First-principles data

InRh₂Fe (space group R3̄m), +2% biaxial strain in the (0001) plane by mBEEF (remark: not the ground state) -> electronic density of states near the Fermi level (within about 0.4 eV) 0.659 states/eV per atom, highest spin magnetic moment among all atomic sites 3.510 μ_B
Y₂AsN (space group P4/mmm) by LAK -> atomic volume 20.6 Å^3/atom
W₄Zn₃CaO₁₆ (space group P2) by r2SCAN (remark: doubtful: two programs disagree under PBEsol) -> hole effective mass (harmonic mean over directions) 2.644 m₀
In₂SiBi₂ (space group C2/m) by PET-OMat-S (machine-learned potential) -> bulk modulus K 38 GPa
HgKTlTe (space group F4̄3m) by PET-OMat-S (machine-learned potential) -> atomic volume 35.3 Å^3/atom
Mo₁₀TiTa (space group P1̄) by PBEsol -> E_form -0.11 eV atom⁻¹
SbAsV₂O₈ (space group P2) by AK13 (remark: doubtful) -> hole effective mass (harmonic mean over directions) 2.181 m₀
SnCu₂Te₃ (space group Imm2), at 6 GPa by r2SCAN -> atomic volume 26.2 Å^3/atom